* NaPd₄Si₄ in I422: the RPA on formation and cohesion (on PBEsol's orbitals) cohesive energy in the random-phase approximation 4.11 eV/atom, E_f (RPA) -0.49 eV/atom